With r2SCAN+D4, we obtain for Mg2C in Fm-3m, cubic (+3% biaxial strain in the (001) plane, other dimensions held) a static dielectric constant ε_0 of 17.1.